According to DFT (PBEsol), TaNbO5 (No. 25) (+2.25% shear, axes [100] and [001]) has a strain energy of 1.247 meV per atom and a τ_shear of 1.288 GPa. According to PET-MAD-S 1.6 (machine-learned potential), a 2D slab of GeC (germanium carbide) (uniaxial strain εxx = +1.6%, x ∥ shortest lattice vector) has a strain energy of 5.292 meV per atom and an in-plane uniaxial stress (+ tensile, − compressive) of 2.291 N/m. According to DFT (PBE), BaPbZr2O6 (No. 25) ((001) in-plane biaxial strain of +1%) has a strain energy of 2.119 meV per atom and a mean in-plane normal stress in the tension-positive convention of 2.467 GPa. At the MACE-MPA-0 (machine-learned potential) level, MgSiAs2 (magnesium silicon arsenide) (No. 166) ((0001) in-plane biaxial strain of +2%) shows a strain energy of 6.108 meV per atom and a mean in-plane normal stress in the tension-positive convention of 2.486 GPa. According to GFN1-xTB (tight binding), MoSSe (No. 187) ((0001) in-plane biaxial strain of +1%) (remark: doubtful: it relaxed to a cell whose proportions differ from the given one's by over 8%) has a strain energy of 1.992 meV per atom and a mean in-plane normal stress in the tension-positive convention of 1.650 GPa. At the MACE-MPA-0 (machine-learned potential) level, sinoite (disilicon dinitride oxide) (+3% biaxial strain in (001), no Poisson relaxation) shows a strain energy of 25.54 meV per atom and a mean in-plane normal stress in the tension-positive convention of 11.01 GPa. At the SevenNet-0 (machine-learned potential) level, Co3Fe (No. 12) ((001) in-plane biaxial strain of -1.2%) shows a strain energy of 1.716 meV per atom and a mean in-plane normal stress in the tension-positive convention of -2.095 GPa. At the PET-MAD-S 1.6 (machine-learned potential) level, LaRu2Cd2B (No. 123) ((001) in-plane biaxial strain of +3%) shows a strain energy of 21.20 meV per atom and a mean in-plane normal stress in the tension-positive convention of 5.957 GPa. According to DFT (PBEsol), CsMgF3 (cesium magnesium fluoride) (No. 221) ((001) in-plane biaxial strain of +1.6%) has a strain energy of 2.006 meV per atom and a mean in-plane normal stress in the tension-positive convention of 1.674 GPa. At the PET-MAD-S 1.6+D3(BJ) (machine-learned potential) level, La2PbS4 (No. 122) (+3% strain along the [110] axis, no transverse cell relaxation) shows a strain energy of 5.151 meV per atom and an applied uniaxial stress (σ > 0 for tension) of 1.910 GPa. According to PET-OMAD-S (machine-learned potential), Ge3Sn (P21/m) (-0.8% biaxial strain in the (001) plane) has a strain energy of 1.019 meV per atom and a mean in-plane normal stress in the tension-positive convention of -0.797 GPa. According to PET-MAD-S 1.6 (machine-learned potential), MgZrRuIn (P4mm) (+3% uniaxial strain along [110]) has a strain energy of 5.856 meV per atom and an applied uniaxial stress (σ > 0 for tension) of 3.401 GPa. According to PET-OMat-S (machine-learned potential), kesterite CZTSe (+1.12% shear, axes [110] and [001]) has a strain energy of 0.314 meV per atom and a τ_shear of 0.372 GPa. According to PET-MAD-S 1.6 (machine-learned potential), LaNi2P2 (No. 139) (+2% strain along the [110] axis, no transverse cell relaxation) (remark: doubtful: it relaxed to a cell whose proportions differ from the given one's by over 8%) has a strain energy of 3.643 meV per atom and an applied uniaxial stress (σ > 0 for tension) of 3.629 GPa. According to DFT-LDA, Hg2CdTe3 (No. 5) ((001) in-plane biaxial strain of +2.4%) has a strain energy of 4.766 meV per atom and a mean in-plane normal stress in the tension-positive convention of 1.060 GPa. At the DFT-LDA level, Pb4SnS4Te (No. 160) (+4.5% strain along the [010] axis, no transverse cell relaxation) shows a strain energy of 15.32 meV per atom and an applied uniaxial stress (σ > 0 for tension) of 3.989 GPa. At the PET-OMat-S (machine-learned potential) level, Be2TaVC2 (No. 187) ((10-10) in-plane biaxial strain of +0.75%) shows a strain energy of 1.621 meV per atom and a mean in-plane normal stress in the tension-positive convention of 3.859 GPa. At the GFN1-xTB (tight binding) level, CaF2-type nickel disilicide (-2% strain applied along the [110] axis) shows a strain energy of -2.194 meV per atom and an applied uniaxial stress (σ > 0 for tension) of 1.619 GPa. According to EAM (force field), L10 FeNi (No. 123) (-1% strain applied along the [110] axis) has a strain energy of 0.706 meV per atom and an applied uniaxial stress (σ > 0 for tension) of -2.176 GPa. At the PET-OMat-S (machine-learned potential) level, CuVSSe (No. 25) ((001) in-plane biaxial strain of -1%) shows a strain energy of 0.685 meV per atom and a mean in-plane normal stress in the tension-positive convention of -0.527 GPa. According to PET-MAD-S 1.6 (machine-learned potential), ZnHgSeTe (R3m) (-3% biaxial strain in the (10-10) plane) has a strain energy of 12.53 meV per atom and a mean in-plane normal stress in the tension-positive convention of -2.296 GPa. At the GFN1-xTB (tight binding) level, In4Ga3AlN8 (Pm) (+4.5% shear strain between [001] and [010]) shows a strain energy of 2.759 meV per atom and a τ_shear of 1.318 GPa. According to rigid-ion Morse (force field), baddeleyite (zirconia) ((010) in-plane biaxial strain of -1.5%) has a strain energy of 4.319 meV per atom and a mean in-plane normal stress in the tension-positive convention of -4.194 GPa. According to MACE-MPA-0+D3(BJ) (machine-learned potential), a 2D slab of Sb2Te3 (antimony telluride) (in-plane εxx = εyy = -3%) has a strain energy of 11.98 meV per atom and a mean in-plane 2D stress (positive = tensile) of -2.151 N/m.